DFT results

| Compound | Space group | Case | Theory | Remark | ²⁷Al Fermi contact coupling A_iso [MHz] | b(²⁷Al) = (A_∥ − A_iso)/2 [MHz] |
|---|---|---|---|---|---|---|
| AlN | - | lithium incorporated on the aluminum sublattice, charge -1, spin 1/2, about C3v symmetry, nucleus: Al with 4 N at 1.85 to 1.91 Å, 4.92 Å from the atom with the most spin, mean of 3 alike | PBEsol on HSE06 geometries | the isotropic part lacks core polarization | 1.27 | 1.01 |
| alpha-Al2O3 | - | defect pair of gallium incorporated on the aluminum sublattice and zirconium incorporated on the aluminum sublattice, charge 0, spin 1/2, about C1 symmetry, nucleus: Al with 6 O at 1.84 to 2.01 Å, 3.5 Å from the atom with the most spin | PBEsol on HSE06 geometries | this charge is never the stable one; the isotropic part lacks core polarization | 27.1 | 1.48 |
| ordered Hf0.5Zr0.5O2 | Pc, #7 | defect pair of aluminum incorporated on the zirconium sublattice and aluminum incorporated on the zirconium sublattice, polar orthorhombic phase, Hf and Zr in alternate (001) planes, charge -1, spin 1/2, about C1 symmetry, nucleus: Al with 6 O at 1.87 to 2.04 Å, part of the defect, 1.87 Å from the atom with the most spin | PBEsol on HSE06 geometries | this charge is never the stable one; the isotropic part lacks core polarization | -24.6 | 1.15 |
| Si2N2O | Cmc21 | Al on Si's site next to Al on Si's site, charge +1, spin 3/2, about C1 symmetry, nucleus: Al with 1 O at 1.68 Å and 3 N at 1.80 to 1.90 Å, part of the defect, 1.86 Å from the atom with the most spin | r2SCAN on HSE06 geometries | the isotropic part lacks core polarization | -14.7 | 0.23 |